Simulation summary

Task: estimate the r2SCAN result for trigonal ordered W₀.₅Mo₀.₅N [P3m1, no. 156].
Answer: DOS within ~0.2 eV of EF 0.628 states/eV per atom and average Fermi velocity 3.818 10⁵ m/s

Q: What does LDA give for a slab cut parallel to the (100) plane of AgIn (thickness ≈ 7 Å, indices referred to the ordered cell)?
A: The DOS within ~0.2 eV of EF is 0.433 states/eV per atom.

Task: estimate the LDA result for a (110) slab of tetragonal GeMoSi [I4mm, no. 107] (11.5 Å thick).
Answer: DOS within ~0.2 eV of EF 0.532 states/eV per atom

Q: What does PBEsol give for a (101̄0) slab of C14 Laves phase CaLi₂ (15.9 Å thick)?
A: The DOS within ~0.2 eV of EF is 0.740 states/eV per atom.

Q: What does PBEsol give for orthorhombic IrO₄W [Cmmm, no. 65]?
A: The DOS within ~0.2 eV of EF is 0.271 states/eV per atom, the modulus of rigidity (Hill average) is 92.48 GPa, the VRH Young's modulus is 251.0 GPa, the Voigt-Reuss-Hill Poisson ratio ν_VRH is 0.357, the longitudinal wave velocity of the polycrystalline aggregate is 6.130 km/s and the transverse sound velocity vt of the polycrystalline aggregate is 2.889 km/s.

Task: estimate the BLYP result for a (112̄0) slab of trigonal Al₂Co [P3̄m1, no. 164] (6.9 Å thick).
Answer: DOS within ~0.2 eV of EF 0.815 states/eV per atom, spin polarization P close to the Fermi level -30.80 % and maximum local spin moment 1.177 μ_B

Task: estimate the r2SCAN result for a (110) slab of B2 CoTi (10.5 Å thick) (remark: doubtful).
Answer: DOS within ~0.2 eV of EF 0.612 states/eV per atom, spin polarization P close to the Fermi level 35.17 % and maximum local spin moment 1.346 μ_B

Task: estimate the PBEsol result for a (001) slab of monoclinic CoCu₃ [C2/c, no. 15] (7.0 Å thick).
Answer: DOS within ~0.2 eV of EF 0.885 states/eV per atom, spin polarization P close to the Fermi level -62.65 % and maximum local spin moment 1.661 μ_B

Task: estimate the PBE result for hexagonal AuMg₃ [P6₃/mmc, no. 194].
Answer: DOS within ~0.2 eV of EF 0.309 states/eV per atom

Q: What does PBE give for a (001) slab of columbium (8.2 Å thick) (remark: doubtful)?
A: The DOS within ~0.2 eV of EF is 0.890 states/eV per atom.

Q: What does PBE give for BeNi3Al2 [Cmmm]?
A: The DOS within ~0.2 eV of EF is 0.486 states/eV per atom.

Q: What does optB88-vdW give for a (101̄0) slab of trigonal CN₂Zr₃ [P3̄m1, no. 164] (5.6 Å thick)?
A: The DOS within ~0.2 eV of EF is 0.523 states/eV per atom.

Task: estimate the LDA result for a (001) slab of theta-CuGa₂ (5.8 Å thick).
Answer: DOS within ~0.2 eV of EF 0.478 states/eV per atom

Task: estimate the r2SCAN result for FeNiTe2 [P-3m1].
Answer: DOS within ~0.2 eV of EF 0.841 states/eV per atom and average Fermi velocity 3.218 10⁵ m/s

Q: What does PBE give for a (100) slab of orthorhombic Ca₂GePd₂ [Fdd2, no. 43] (7.4 Å thick)?
A: The DOS within ~0.2 eV of EF is 0.651 states/eV per atom.

Q: What does PBE give for a slab cut parallel to the (100) plane of PtTi (thickness of about 9 Å, with substitution of the outermost Pt by Au)?
A: The DOS within ~0.2 eV of EF is 1.262 states/eV per atom.

Q: What does LDA give for the (11-20) surface of AuAgAl [R3m] (4.4 Å film)?
A: The DOS within ~0.2 eV of EF is 0.511 states/eV per atom.

Task: estimate the PBEsol result for a (100) slab of tetragonal Al₂Cd [I4/mmm, no. 139] (7.6 Å thick).
Answer: DOS within ~0.2 eV of EF 0.383 states/eV per atom

Task: estimate the PBE+D3(BJ) result for a (110) slab of antifluorite dimagnesium stannide [Fm3̄m, no. 225] (14.3 Å thick).
Answer: DOS within ~0.2 eV of EF 0.051 states/eV per atom

Task: estimate the r2SCAN result for monoclinic Al₆NbTi [C2/m, no. 12].
Answer: DOS within ~0.2 eV of EF 0.311 states/eV per atom

Task: estimate the WC result for alpha-titanous chloride.
Answer: DOS within ~0.2 eV of EF 0.661 states/eV per atom, spin polarization P close to the Fermi level 99.91 % and maximum local spin moment 0.800 μ_B

Q: What does PBEsol give for a (100) slab of monoclinic NbReSi₄ [C2/m, no. 12] (15.8 Å thick)?
A: The DOS within ~0.2 eV of EF is 0.383 states/eV per atom.

Q: What does PBE give for a (010) slab of orthorhombic TaW₂ [Fmmm, no. 69] (11.5 Å thick)?
A: The DOS within ~0.2 eV of EF is 0.668 states/eV per atom.

Q: What does PBE+D3(BJ) give for monoclinic ordered Hf₀.₅Ti₀.₅SeTe [P2/m, no. 10] (remark: doubtful: the k-mesh, or the interpolation on it, may be too coarse)?
A: The DOS within ~0.2 eV of EF is 0.328 states/eV per atom.